Calculations on substitutional B on the C site (site 2 of 3) in monoclinic Zr8C3N5 (space group No. 8) (1 of 9 replaced) with PBEsol yield a density of electronic states g(E) within roughly 0.4 eV on either side of the Fermi level of 0.280 states/eV per atom. With PBE, we obtain for trigonal PtTaS2Se2 (space group No. 164) a density of electronic states g(E) within roughly 0.4 eV on either side of the Fermi level of 0.307 states/eV per atom. With PBE+D3(BJ), we obtain for substitutional Sb on the S site (next to 3 Mo) in hexagonal VMoS4 (space group No. 187) (1 of 16 replaced) a density of electronic states g(E) within roughly 0.4 eV on either side of the Fermi level of 0.484 states/eV per atom, a spin polarization around the Fermi energy of -13.47 %, a net μ_spin per cell of 2.064 μB and a largest atomic spin magnetic moment of 0.492 μB. Calculations on Pt substituting for Ru (site 2 of 4) in Ta2NbRu9 (space group Cmmm) (5.56% Pt) with r2SCAN yield a density of electronic states g(E) within roughly 0.4 eV on either side of the Fermi level of 0.997 states/eV per atom.